{"compound": "bare α-Al2O3 (0001) substrate", "system": "C atom (bonded to 3 H and Si; one of 3 alike) of intact adsorbed SiMe3(NMe2), coverage = 0.73/nm2", "method": "PBEsol ΔSCF on r2SCAN+rVV10 geometries", "remark": "not checked against measurements", "C 1s core-electron binding energy (CEBE) relative to that of C with 3 H and one Si as bonded neighbours in the free Me3SiNMe2 molecule [eV]": -0.29}